First-principles data

formula & space group & system & theory & remark & result \\
\hline
Hf$_3$Ga$_2$ & P4/mbm, #127 & on the lattice of Hf3Si2 & r2SCAN meta-GGA & - & elastic constant C33 211.2 GPa; elastic constant C44 126.4 GPa; Poisson's ratio (Hill average) 0.257; longitudinal speed of sound in a polycrystal 4.847 km/s; transverse speed of sound in a polycrystal 2.774 km/s; elastic Debye temperature 350.5 K \\
SrIr2SiGe & I4mm & - & HSE06 hybrid DFT & - & elastic constant C33 138.9 GPa; elastic constant C44 87.35 GPa; Poisson's ratio (Hill average) 0.192; longitudinal speed of sound in a polycrystal 4.748 km/s; transverse speed of sound in a polycrystal 2.933 km/s; elastic Debye temperature 366.0 K \\
Mg$_2$La$_2$Sb$_2$O & I4/mmm, #139 & - & r2SCAN meta-GGA & - & elastic constant C33 143.6 GPa; elastic constant C44 34.67 GPa; Poisson's ratio (Hill average) 0.250; longitudinal speed of sound in a polycrystal 4.665 km/s; transverse speed of sound in a polycrystal 2.693 km/s; elastic Debye temperature 310.9 K \\
V$_5$Mo & P$\bar{3}$m1, #164 & - & HSE06 hybrid DFT & doubtful: it relaxed to a cell whose proportions differ from the given one's by over 8% & elastic constant C33 261.2 GPa; elastic constant C44 76.67 GPa; Poisson's ratio (Hill average) 0.384; longitudinal speed of sound in a polycrystal 6.310 km/s; transverse speed of sound in a polycrystal 2.735 km/s; elastic Debye temperature 386.9 K \\
NaLi$_2$IrH$_6$ & P$\bar{3}$m1, #164 & - & SG4 & - & elastic constant C33 78.41 GPa; elastic constant C44 4.94 GPa; Poisson's ratio (Hill average) 0.255 \\
Ag$_4$SnSb & P4mm, #99 & - & r2SCAN meta-GGA & - & elastic constant C33 131.9 GPa; elastic constant C44 7.32 GPa; Poisson's ratio (Hill average) 0.409 \\
ZnAc$_2$O$_4$ & I4/mmm, #139 & - & DFT (PBEsol) & - & elastic constant C33 243.6 GPa; elastic constant C44 66.15 GPa; Poisson's ratio (Hill average) 0.304; longitudinal speed of sound in a polycrystal 4.988 km/s; transverse speed of sound in a polycrystal 2.645 km/s; elastic Debye temperature 360.1 K \\
TiNb$_3$S$_4$Se$_4$ & P3m1, #156 & - & r²SCAN+D3(BJ) & - & elastic constant C33 49.43 GPa; elastic constant C44 8.71 GPa; Poisson's ratio (Hill average) 0.274 \\
CaLiGa$_3$ & I$\bar{4}$m2, #119 & - & DFT (PBEsol) & - & elastic constant C33 95.58 GPa; elastic constant C44 35.10 GPa; Poisson's ratio (Hill average) 0.227; longitudinal speed of sound in a polycrystal 4.660 km/s; transverse speed of sound in a polycrystal 2.769 km/s; elastic Debye temperature 342.1 K \\
Ti$_2$Ir$_2$Co$_2$CdGa & P$\bar{4}$m2, #115 & - & r2SCAN meta-GGA & doubtful: the run may have ended in a false, metastable or unconverged electronic or spin state & elastic constant C33 274.7 GPa; elastic constant C44 114.7 GPa \\
HgCu$_8$ & I4/mmm, #139 & - & DFT (PBEsol) & - & elastic constant C33 188.5 GPa; elastic constant C44 75.30 GPa; Poisson's ratio (Hill average) 0.359; longitudinal speed of sound in a polycrystal 4.544 km/s; transverse speed of sound in a polycrystal 2.133 km/s; elastic Debye temperature 309.6 K \\
P4Te3 & R-3m & - & r2SCAN meta-GGA & - & elastic constant C33 13.30 GPa; elastic constant C44 27.10 GPa; Poisson's ratio (Hill average) 0.243; longitudinal speed of sound in a polycrystal 3.143 km/s; transverse speed of sound in a polycrystal 1.830 km/s; elastic Debye temperature 211.2 K \\
KLaHf2O6 & P4/mmm & - & r2SCAN meta-GGA & - & elastic constant C33 381.5 GPa; elastic constant C44 82.33 GPa; Poisson's ratio (Hill average) 0.266; longitudinal speed of sound in a polycrystal 6.456 km/s; transverse speed of sound in a polycrystal 3.644 km/s; elastic Debye temperature 504.4 K \\
Ru$_2$PtAl$_3$ & P4/mmm, #123 & - & DFT (PBEsol) & - & elastic constant C33 357.3 GPa; elastic constant C44 110.9 GPa; Poisson's ratio (Hill average) 0.296; longitudinal speed of sound in a polycrystal 5.967 km/s; transverse speed of sound in a polycrystal 3.213 km/s; elastic Debye temperature 448.1 K \\
Hf4Mn & I4/m & on the lattice of Ta4Mn & r2SCAN meta-GGA & - & elastic constant C33 344.9 GPa; elastic constant C44 69.50 GPa; Poisson's ratio (Hill average) 0.343; longitudinal speed of sound in a polycrystal 4.412 km/s; transverse speed of sound in a polycrystal 2.157 km/s; elastic Debye temperature 283.0 K \\
LiScSeTe & R3m, #160 & - & DFT (PBEsol) & - & elastic constant C33 21.43 GPa; elastic constant C44 6.71 GPa; Poisson's ratio (Hill average) 0.408; longitudinal speed of sound in a polycrystal 3.024 km/s; transverse speed of sound in a polycrystal 1.194 km/s; elastic Debye temperature 132.1 K \\